Q: What does PBEsol give for a SrTiO3/CaHfO3 superlattice (perovskite structure, (001) orientation) (1 and 1 cation planes in turn, stress-free, space group Pc, pseudocubic axes a ≤ b) (remark: the same calculation in r2SCAN+rVV10 missed its lab check; the cell is polar, so this may be a frozen ferroelectric's response; omits the quantum motion that keeps real SrTiO3 non-polar)?
A: The soft-mode frequency along the a axis is 61 cm^-1, the wavenumber of the soft transverse optical phonon polarised along b is 61 cm^-1, the c-axis soft-mode frequency is 61 cm^-1, the fraction of the a-axis ionic permittivity due to the soft mode is 0.15, the proportion of the ionic dielectric response along b arising from the soft phonon is 0.15 and the ratio of the soft-mode dielectric strength to the ionic permittivity along c is 0.41.

Q: What does CCSD(T)//ωB97X-D3(BJ) give for V(OH)⁺ formation from gas-phase VO(OH) (e⁻ + VO(OH) → V(OH)⁺ + O + 2e⁻) (remark: not checked against measurements; some of this molecule's thresholds have a large triples correction)?
A: The thermochemical threshold at 0 K is 13.47 eV.